{"formula": "P4/nmm SrHBr (001) on Fm3̄m KCl (100)", "xc": "r2SCAN+rVV10", "interfacial work of separation [J m-2]": 0.314, "d_min (film–substrate) [angstrom]": 3.08, "interface dipole barrier [eV]": 1.59}
{"formula": "Cu(001) on LaInO3(010) (orthorhombic perovskite structure)", "xc": "r2SCAN+rVV10", "metal–substrate distance [angstrom]": 1.56}
{"formula": "I4/mmm TiAl₃ (112)/P3̄1m CaSb₂O₆ (101̄1) interface, lattice match 4", "xc": "r2SCAN+rVV10 with HSE06 band edges", "remark": "this method failed a lab check: a barrier's change between two metals on one substrate", "ΦBn [eV]": 0.235, "ΦBp [eV]": 4.57}
{"formula": "Fm-3m Au(111) on Fm-3m BaF2(111)", "xc": "r2SCAN+rVV10 with HSE06 band edges", "remark": "this method failed a lab check: a barrier's change between two metals on one substrate", "ΦBn [eV]": 4.32, "ΦBp [eV]": 4.51}